Calculated properties

formula & case & method & remark & result \\
\hline
NiAl(110) with 9.7 F per nm² on its terrace & etch step *AlF2 + *F → AlF3(g) (the Al is an adatom, and takes F from the terrace), 0.92 nm^2 surface supercell & r²SCAN+rVV10 & other bonds change too & Al-F separation at the saddle point (bond formed in the reaction) 2.84 Å; r(Al-F) at the TS, bond broken 1.71 Å; r(Ni-F) at the TS, bond broken 2.71 Å; lower bound on the imaginary-mode wavenumber of the transition state 71 cm⁻¹ \\
AlN(0001) with 3 NH$_{2}$ + 1 NH$_{3}$ per four top-layer Al atoms, one on each & etch step *Al + *NH2 + HF(g) → *Al-F + NH3(g) (HF turning NH2 into NH3), supercell cross-section 1.00 nm² & r²SCAN+rVV10 & the polar slab has an unscreened field; the saddle covers only a later part of the step & Al-F distance at the transition state (a bond that the reaction forms) 2.76 Å; N-H distance at the transition state (a bond that the reaction forms) 1.02 Å; scissile F–H bond length in the transition structure 1.59 Å; scissile N–Al bond length in the transition structure 1.93 Å; lower bound for the imaginary wavenumber at the transition state 209 cm⁻¹ \\
RuAl(110) with 4.0 F per nm² on its terrace & etch step *AlF + *F → AlF2(g) (the Al is an adatom, and takes F from the terrace), 1.00 nm² cell & r²SCAN+rVV10 & r2SCAN+rVV10's magnetism here may be an artefact & Al-F separation at the saddle point (bond formed in the reaction) 2.72 Å; r(Ru-F) at the TS, bond broken 2.69 Å; lower bound on the imaginary-mode wavenumber of the transition state 141 cm⁻¹ \\